Computed values

Q: What does r2SCAN meta-GGA give for CuMn2As2O8 (space group P-1) (on the lattice of CuZn2As2O8)?
A: The wavenumber of the lowest-lying optical phonon at the Brillouin zone centre (negative if imaginary) is 83.20 cm⁻¹.

Task: estimate the HSE06 hybrid DFT result for Ce2N2S (space group P-3m1) (lattice parameters set to Ce2N2Se values) (remark: without LO-TO splitting).
Answer: ω_max(Γ) 496 cm⁻¹

Task: estimate the optB88-vdW result for HgSb2Se2Cl2 (space group C2/m).
Answer: direction-averaged hole mass mh (harmonic mean) 0.094 m_0, G_VRH 10.97 GPa, modulus of elasticity (Hill average) 29.34 GPa, VRH Poisson's ratio 0.337 and polycrystalline longitudinal sound velocity 2.764 km s⁻¹

Task: estimate the DFT-LDA result for Ti4CAs2N (space group P-3m1).
Answer: calculated electronic band gap 0.00 eV

Q: What does PET-OMAD-S (machine-learned potential) give for ZrSn2CuN (space group P4/mmm)?
A: The elastic stiffness constant C11 is 110.8 GPa, the elastic stiffness constant C12 is 56.33 GPa, the elastic stiffness constant C13 is 56.37 GPa, the elastic stiffness constant C33 is 310.4 GPa and the elastic stiffness constant C44 is -21.15 GPa.

Task: estimate the TPSSh result for Ag2NaInI4 (space group P2/m).
Answer: calculated electronic band gap 1.90 eV

Task: estimate the DFT (PBEsol) result for SrCaZn4Bi4 (space group C2/m).
Answer: formation enthalpy -0.28 eV per atom

Task: estimate the DFT (PBEsol) result for Sn2Pb3Si3 (space group R3m).
Answer: DOS within ~0.2 eV of EF 0.415 states/eV per atom